Calculated properties

r2SCAN meta-GGA predicts that the Ag_Au–V_Au pair in gold (Au) (most stable configuration on the diffusion path) (remark: a rival form or path lies close; the same calculation in PBEsol missed its lab check) has a lowest eigenvalue of the elastic dipole tensor (positive for lattice expansion) of -7.9 eV, a second-largest principal component of the elastic dipole tensor (positive if the defect expands the lattice) of -7.9 eV and a highest principal component of the elastic dipole tensor, P_max (positive for expansion of the host) of -7.8 eV. PBE0-D3(BJ)/SMD//B3LYP-D4 predicts that the aqueous cleavage of the Si-Si bond of SiH2-SiH2 in the ring SiH2(SiH2)3 (a cluster model of amorphous silicon) by HF (3 additional explicit water molecules, 1 M etchant, associative mechanism) (remark: this method missed its lab check) has a Gibbs free energy barrier at 25 °C (largest rise from the reactants or any preceding minimum) of 73.3 kJ mol⁻¹ and a log₁₀(k_TST/s⁻¹) per bond (25 °C, [etchant] = 1 M) of 0.0. transition-state theory on optB88-vdW//r²SCAN+rVV10 gives the reaction MoCl5 → MoCl4* + Cl* at a full inhibitor layer of acetic acid (bound by AcOH + OH* → C2H3O2* + H2O; 6.7 per nm²) on a-HfO2 slab with 6.7 surface OH per nm² (1.19 nm² slab cell, gas phase at 10 Pa) (remark: not checked against measurements; from a constrained structure, not a true saddle; one patch of a glass that a learned potential made; the final products' energy is unknown; with estimated vibrations) a log10 of the net rate per site in s⁻¹ at 250 °C, for this reaction in the absence of competing ones of -37.4, a log10 of the net rate per site in s⁻¹ at 400 °C, for this reaction in the absence of competing ones of -29.5 and a log10 of the net rate per site in s⁻¹ at 550 °C, for this reaction in the absence of competing ones of -24.5. LAK on r²SCAN geometries gives an O atom (bonded to 1 In and 3 Zn at 1.93 to 2.16 Å) in In-Ga-Zn oxide (amorphous, 5:1:3 metal atomic ratio) (defect-free, melt-quenched sample 4) (remark: such values missed their lab check; a learned potential made the glass) a nuclear quadrupole coupling constant C_Q of ¹⁷O of -2.26 MHz. transition-state theory with Eckart tunneling on r²SCAN-D4//ωB97X-D3(BJ) predicts that the gas-phase oxidative addition WCp2 + SiH4 → WH(SiH3)Cp2 (remark: the same calculation in ωB97M-V missed its lab check on rates; spin-contaminated; needs a change of spin, so may be far slower; may be far slower at low pressure; strong spin-orbit coupling is left out) has a log10 of the high-pressure-limit rate constant (cm³ molecule⁻¹ s⁻¹) for the singlet pathway at 100 °C of -17.4, a log10 of the high-pressure-limit rate constant (cm³ molecule⁻¹ s⁻¹) for the singlet pathway at 200 °C of -16.5, a log10 of the high-pressure-limit rate constant (cm³ molecule⁻¹ s⁻¹) for the singlet pathway at 300 °C of -15.8 and a log10 of the high-pressure-limit rate constant (cm³ molecule⁻¹ s⁻¹) for the singlet pathway at 400 °C of -15.4. optB88-vdW//rev-vdW-DF2 gives the reaction MoO2Cl2(g) + 3 SiH4(g) → Mo(s) + SiCl2(g) + 2 SiH3OH(g) + 2 H2(g) (remark: this method missed its lab check, putting depositions too far uphill) a ΔEel for the reaction of -0.78 eV, a reaction Gibbs energy at 200 °C with all gaseous species at partial pressures of 1 bar of -1.39 eV, a reaction Gibbs energy at 300 °C with all gaseous species at partial pressures of 1 bar of -1.55 eV and a reaction Gibbs energy at 400 °C with all gaseous species at partial pressures of 1 bar of -1.71 eV. r²SCAN+rVV10 with PBEsol's Born charges and ε∞ predicts that perovskite SrZrO3 ((001) film at +2% biaxial strain, space group Pnma, pseudocubic axes a ≤ b, single domain at 0 K and fixed strain) (remark: not checked against measurements) has a static relative permittivity εr (lowest principal value) of 31.9, a middle principal value of the diagonalised static permittivity tensor of 42.2 and a max. principal static k-value of 56.4. LAK on r²SCAN geometries predicts that an O atom (bonded to 1 In, 1 Ga and 1 Zn; 2.71 Å from the defect) at an O vacancy holding one H (charge +1; as H on metal; the missing O was bonded to 2 Ga and 1 Zn; nearest metals Ga at 1.8 Å, Zn at 1.9 Å, Ga at 2.6 Å, Ga at 2.7 Å and Ga at 3.7 Å) in In-Ga-Zn oxide (amorphous, 2:1:1 metal atomic ratio) (remark: such values missed their lab check; a learned potential made the glass) has a nuclear quadrupole coupling constant C_Q of ¹⁷O of 4.69 MHz. r²SCAN-D4//ωB97X-D3(BJ) predicts that the SiH3⁺ + SiH3 + 2e⁻ channel in electron ionization of gaseous Si2H6 (remark: not checked against measurements) has an Eth (thermochemical, 0 K) of 11.35 eV. DFT (PBEsol) gives the band of the symmetric C-H stretch of CH2 bonded to C and Si (mixed with the symmetric C-H stretch of CH2 bonded to two C; one mode per cell) at the reacting site after the step O-H* + Si(nPr)Cl3 → O-Si(nPr)Cl2* + HCl on a-SiO2 with 4.1 surface OH sites per nm² (cell covering 1.5 square nanometres) (remark: not checked against measurements; one small patch, and a learned potential made the glass; the product may have lower forms) an IR band intensity per simulation cell (electric field along the surface normal) of 0.3 km/mol. HSE06-D3(BJ)//r²SCAN+rVV10 predicts that the reaction GeH3* → GeH2* + H* (decomposition of an adsorbed fragment; the group's H moves to a surface Si atom that is three or more bonds from its site, and its Ge atom bonds to a surface Si atom that is two bonds from its site) at the two atoms of one dimer (Ge-GeH3 and Ge-H) on Si(001)-(2×1) with no spectator adsorbates around the reaction site (cell cross-section 2.36 nm² parallel to the surface) (remark: r2SCAN+rVV10 missed its lab check on barriers; a bare dimer is flat rather than buckled in some state; a lower path may exist; a spin crossing wasn't calculated; a structure isn't fully relaxed) has an activation energy Ea of 0.70 eV and a reverse reaction barrier of 1.45 eV. DFT (PBEsol) predicts that Cu self-diffusion along the coincidence interface of Cu(111) with Al-terminated α-Al2O3(0001) (13:4 coincidence cell, rotation angle 13.9°, Al2O3 strained by -4.2% and -4.2%) (remark: the same calculation in r2SCAN missed its lab check; an idealized interface; metastable, as the host can rebuild around the defect; the cell's two interfaces act on each other across the thin layer) has an energy required to form a Cu self-interstitial of 0.57 eV.